{"formula": "cubic Fr2LiYbCl6", "sg": "Fm-3m, #225", "xc": "r2SCAN+rVV10", "mean net atomic charge of Fr from Bader analysis [e]": 0.88, "mean net atomic charge of Li from Bader analysis [e]": 0.92, "mean net atomic charge of Yb from Bader analysis [e]": 2.06, "mean net atomic charge of Cl from Bader analysis [e]": -0.79}
{"formula": "hexagonal Zr3GeN2", "sg": "P63/mmc, #194", "xc": "r²SCAN", "second-order elastic constant C11 [GPa]": 313, "second-order elastic constant C12 [GPa]": 117, "second-order elastic constant C13 [GPa]": 143, "second-order elastic constant C33 [GPa]": 304, "second-order elastic constant C44 [GPa]": 122}